beta-Ga2O3, O–Ti complex (O_i–Ti_Ga), charge 0, spin 1/2, on the Ga site with 6 O at a mean 2.00 Å, about C1 symmetry, nucleus: Ga with 4 O at 1.83 to 1.90 Å, 2.38 Å from the atom with the most spin | HSE06 (remark: this charge is never the stable one) | ⁶⁹Ga quadrupole coupling constant: 24.9 MHz | electric field gradient asymmetry parameter: 0.44 | local spin population from Voronoi analysis: -0.004 electrons | spin-up minus spin-down s occupation in the atom's PAW sphere: -0.002 electrons | integrated p spin density inside the atomic PAW sphere: -0.004 electrons
GaN, N–P complex (N_i–P_N), charge 0, spin 1/2, about Cs symmetry, nucleus: Ga with 3 N at 1.92 to 1.97 Å and 1 P at 2.18 Å, 2.18 Å from the atom with the most spin | r2SCAN on HSE06 geometries | ⁶⁹Ga quadrupole coupling constant: 16.8 MHz | local spin population from Voronoi analysis: 0.010 electrons